First-principles data

Fe2Co3Pt2 in C2/m by PBEsol -> bulk modulus 227 GPa
Co3Si, (100) film, about 8 Å thick, with Ni for the outermost Co by r²SCAN -> density of states within about 0.2 eV of the Fermi level 0.770 states/eV per atom, spin polarisation near the Fermi level -56.50 %, largest spin moment on one atom 1.664 μB
A15 Mo3Pt in Pm-3n, Li substituting for Pt, 1 in 8 by HSE06 -> substitution energy 1.7 eV
cadmium zinc selenide CdZn2Se3 in Cc, monoclinic, (010) surface, d_slab = 6.1 Å by r2SCAN+D4 -> ionization potential 5.8 eV